BeCdGe<sub>2</sub>Sb<sub>4</sub> (space group I-4) was studied in HSE06 hybrid DFT, where its calculated least direct gap equals 0.58 eV and its calculated band gap with spin-orbit coupling equals 0.22 eV.
Mn2Cr3O12 (space group P21/c) was studied in r2SCAN+U, where its calculated least direct gap equals 1.15 eV.
Within HSE06 hybrid DFT, Ca<sub>6</sub>Sn<sub>2</sub>O (space group Fm-3m) is found to have a calculated least direct gap of 0.77 eV.
Within HSE06 hybrid DFT, SrAl<sub>2</sub>Te<sub>4</sub> (space group P4/nbm) is found to have a calculated least direct gap of 2.20 eV and a calculated band gap with spin-orbit coupling of 1.97 eV.
Within r2SCAN meta-GGA, enargite-type Cu<sub>3</sub>PS<sub>4</sub> is found to have a calculated least direct gap of 1.46 eV.
SnNbO4 (space group Cm) was studied in HSE06 hybrid DFT, where its calculated least direct gap equals 2.32 eV and its calculated band gap with spin-orbit coupling equals 1.89 eV.
Within HSE06 hybrid DFT, PbCN<sub>2</sub> (space group Pnma) is found to have a calculated least direct gap of 2.88 eV.
Within HSE06 hybrid DFT, Sr<sub>3</sub>Ga<sub>2</sub>N<sub>4</sub> (space group C2/c) is found to have a calculated least direct gap of 2.77 eV, a calculated band gap with spin-orbit coupling of 2.77 eV, a density of 5.42 g/cm³ and an energy above competing phases of 14 meV/atom. When Sr3Ga2N4 (orthorhombic, Pnna) is measured, the density is 5.204 g/cm³ (X-ray density).